First-principles data

- amorphous mixed oxide of indium, gallium and zinc in the atomic proportions 2:3:1, In atom (bonded to 6 O at 2.10 to 2.45 Å), undefected host, quenched structure no. 6: HSE06 on r2SCAN geometries (remark: such values missed their lab check, which had only other elements; a learned potential made the glass) ¹¹⁵In NMR quadrupolar coupling parameter C_Q -262 MHz
- H-Ge(111) surface with each top Ge atom singly terminated, etch step (*Ge)GeHF2 + H2O(g) → *GeH + GeHF2(OH)(g) (H2O breaking the last Ge-Ge back bond), cell area 1.25 nm²: r2SCAN+rVV10 (remark: this method missed its lab check on barriers) activation energy from the adsorbed state 1.82 eV, transition state energy ETS referenced to the free reactants 1.48 eV, backward barrier from the surface-bound products 1.40 eV, overall energy barrier (largest increase from any state to a subsequent one, including desorption) 1.82 eV